Calculated properties

[DFT (PBEsol)] Mg2CdCaS4 in Cm: mean distance between the calcium site and the 4 closest atoms = 2.641 angstrom
[DFT (PBE)] monoclinic SrAg4CaO4 in C2, monoclinic: mean distance between the calcium site and the 4 closest atoms = 2.273 angstrom